DFT results

Mn5Se8 in P-3m1 by DFT-r2SCAN → shear modulus 23.8 GPa, Young's modulus 59.1 GPa, Poisson ratio 0.24, density 5.34 g/cm³, hydrostatic bulk modulus 35.7 GPa, universal anisotropy index 0.64
Ca3Al2Si4 in C2/m by DFT-r2SCAN → interband ε2 (3 eV) 21, interband ε2 (5 eV) 7.2
TiNiSi-type YbPdSn by DFT-r2SCAN → shear modulus 28.4 GPa, Young's modulus 76.6 GPa, Poisson ratio 0.35, density 10 g/cm³, hydrostatic bulk modulus 82.2 GPa, universal anisotropy index 0.39
orthorhombic BaIn6 in Cmcm by DFT-r2SCAN → resistivity times mean free path along worst axis 51.2 ×10⁻¹⁶ Ω m²
monoclinic Ag3ZnF7 in Cm by DFT-r2SCAN → bulk modulus 57 GPa
minrecordite CaZn(CO3)2 by GW (G0W0@r2SCAN) → calculated band gap 7.53 eV
triclinic Tl2UBr6 in P-1 by r2SCAN+rVV10 → field gradient Vzz (Tl) -3.86 ×10²¹ V/m², field gradient's asymmetry (Tl) 0.62
orthorhombic Sr2CoO4 in Cmce by r2SCAN+U → bulk over shear modulus 1.69, longitudinal sound speed 6.23 km/s, transverse sound speed 3.58 km/s, mean sound speed 3.98 km/s, Debye temperature 502 K, minimum lattice thermal conductivity 1.3 W/(m K)